Within r2SCAN+rVV10, BrCl<sub>2</sub>Cr in C2/m, No. 12 is found to have a heat of formation of -1.4 eV/atom.